Computed values

According to PBEsol on HSE06 geometries, niobium replacing aluminum (Nb_Al) in α-alumina [R-3c, no. 167] (charge 0, spin 1, about C3 symmetry) has a N↑ − N↓ summed over all Al atoms of 0.07 electrons, a N↑ − N↓ summed over all Nb atoms of 1.44 electrons and a N↑ − N↓ summed over all O atoms of 0.49 electrons.